Calculated properties

compound, symmetry, system, theory, computed band gap [eV]
HfZrO4, "Pc, No. 7", +2.4% uniaxial deformation along [010], GW (G0W0@PBE), 5.64